* hexagonal CrTiAs [P-62m]: r2SCAN + spin-orbit coupling μ_orb of Cr (spins ∥ c) -0.009 Bohr magnetons, orbital moment per Cr atom (M ∥ a) -0.003 Bohr magnetons
* tetragonal Pt2W [I4/mmm]: r²SCAN electric field gradient (EFG) Vzz at tungsten nuclei 2.90 ×10²¹ V/m², electric field gradient (EFG) Vzz at platinum nuclei 2.64 ×10²¹ V/m², ηQ(Pt) 0.00
* orthorhombic ordered Sn0.875Ge0.125O2 [Immm], antimony dopant on a tin site, 2a (0, 0, 0), allowed μi giving the lowest defect ΔHf: r2SCAN with HSE06 band edges (remark: further charges may be stable) E_form at the VBM (q = 0) 0.04 eV
* monoclinic HgAg2Cl6 [P21/c]: r2SCAN+rVV10 electric field gradient (EFG) Vzz at silver nuclei -6.93 ×10²¹ V/m², ηQ(Ag) 0.12, electric field gradient (EFG) Vzz at mercury nuclei 31.5 ×10²¹ V/m², ηQ(Hg) 0.22, magnitude of the Hg quadrupole coupling constant 295 MHz, highest ν_NQR(Hg) 149 MHz